DFT results

A slab model of the (001) surface of Mn<sub>2</sub>Zn<sub>5</sub> (about 10 Å thick ({11-23} on the underlying hexagonal axes), with Cr for the outermost Mn) was studied in DFT-LDA, where its density of states within about 0.2 eV of the Fermi energy equals 0.592 states/eV per atom, its near-E<sub>F</sub> spin polarization equals -20.77 % and its highest spin moment of any atom equals 4.109 μ_B.
Within MACE-MPA-0 (machine-learned potential), Ti<sub>2</sub>Ni<sub>2</sub>Sn (space group No. 136) is found to have a polycrystalline shear modulus in the Voigt-Reuss-Hill approximation of 55.20 GPa, an aggregate Young's modulus Y (VRH) of 146.1 GPa, an elastic modulus C<sub>11</sub> of 219.9 GPa, an elastic modulus C<sub>12</sub> of 111.2 GPa, an elastic modulus C<sub>13</sub> of 95.90 GPa and an elastic modulus C<sub>33</sub> of 200.1 GPa.
The (110) surface of Fe4Ge (space group I4/m) (13.1 Å film) was studied in PBEsol+DMFT, where its maximum dynamically screened moment of a d shell in the paramagnetic state equals 2.368 μ_B and its largest instantaneous d-electron local moment equals 2.645 μ_B.
Within BEEF-vdW, silicon incorporated on the aluminum sublattice (SiAl) in Ag<sub>5</sub>Al (space group No. 8) (1 in 6) is found to have a density of states within about 0.4 eV of the Fermi energy of 0.266 states/eV per atom.
Within r2SCAN meta-GGA, the (10-10) surface of CmCl3 (space group P63/m) (19.1 Å film) is found to have an electron affinity χ of 4.4 eV.
Within mBEEF, TiTe2 (space group R-3m) is found to have a density of states within about 0.2 eV of the Fermi energy of 0.401 states/eV per atom and an average Fermi velocity of 4.186 10⁵ m/s.
Within HSE06 hybrid DFT, a neutral Sc-on-Cu antisite in ScRhCu4 (space group F-43m) (24-atom cell) is found to have a density of states within about 0.4 eV of the Fermi energy of 0.442 states/eV per atom.
Within DFT (PBEsol), La<sub>4</sub>SnSe<sub>3</sub> (space group No. 139) is found to have a bulk modulus B of 68 GPa.
Al<sub>5</sub>Si (space group No. 189) was studied in HSE06 hybrid DFT, where its density of states within about 0.2 eV of the Fermi energy equals 0.397 states/eV per atom.
Selenium incorporated on the phosphorus sublattice (SeP) (site 1 of 2) in Ga<sub>3</sub>PAsSb (space group No. 156) (1 in 8) was studied in HSE06 hybrid DFT (remark: doubtful), where its ΔE<sub>sub</sub> equals 0.5 eV.
a UCuPO(100) slab (space group No. 129) (7.4 Å film) was studied in MACE-MPA-0 (machine-learned potential), where its surface energy per unit area equals 1.2 J m⁻².
a VMo<sub>8</sub>(110) slab (space group No. 139) (13.2 Å film) was studied in HSE06 hybrid DFT (remark: doubtful: it includes the strain energy of another functional's geometry), where its surface energy per unit area equals 3.2 J m⁻².
Within r²SCAN+rVV10, a neutral vanadium vacancy (Vac<sub>V</sub>) in ZrTi<sub>2</sub>VN<sub>4</sub> (space group No. 22) (32-atom cell, from the pure elements) is found to have a formation enthalpy of 1.7 eV.
an Y<sub>3</sub>Sn<sub>7</sub>(100) slab (space group No. 65) (4.4 Å film) was studied in HSE06 hybrid DFT (remark: doubtful), where its work function equals 3.9 eV.
A sheet of Sn3PtS8 (space group P2/m) (2 layers) was studied in MS-PBEl, where its E<sub>vac</sub> − E<sub>VBM</sub> equals 6.5 eV.
Within HSE06 hybrid DFT, a Ba<sub>5</sub>Bi<sub>2</sub>O<sub>2</sub>(001) slab (space group No. 12) (15.5 Å film) is found to have a surface energy per unit area of 0.4 J m⁻².